DFT results

Compound & Case & Functional & Remark & Result \\
\hline
ScSi(010) slab with one Ta atom substituted at the Si site 2.1 Å below its Sc-terminated surface & axes c < a < b, Ta relaxes off the site & rev-vdW-DF2 & a host atom moved far off its site & z(Ta) − z(top atoms of clean surface) -1.39 Å; off-centre displacement of the tantalum atom 1.00 Å; Ta–Si nearest-neighbour distance 2.58 Å; Ta–Sc nearest-neighbour distance 2.74 Å; net charge on tantalum (Bader partitioning) -0.71 e; maximum host-atom displacement 1.41 Å \\
Ta_Si defect in the topmost plane of the Si-terminated (021) surface of ZrSi2 & axes c < a < b & rev-vdW-DF2 & - & z(Ta) − z(top atoms of clean surface) 0.24 Å; off-centre displacement of the tantalum atom 0.27 Å; Ta–Si nearest-neighbour distance 2.51 Å; Ta–Zr nearest-neighbour distance 2.91 Å; net charge on tantalum (Bader partitioning) -0.18 e; maximum host-atom displacement 0.09 Å \\
single Ta_Si substitution in the top atomic plane of the Si-terminated (021) surface of C49-TiSi2 & axes a < c < b & rev-vdW-DF2 & the real surface would probably be partly covered by its own adatoms; metastable, as the impurity lies lower away from the site & z(Ta) − z(top atoms of clean surface) 0.19 Å; off-centre displacement of the tantalum atom 0.38 Å; Ta–Si nearest-neighbour distance 2.52 Å; Ta–Ti nearest-neighbour distance 2.69 Å; net charge on tantalum (Bader partitioning) 0.03 e; maximum host-atom displacement 0.22 Å \\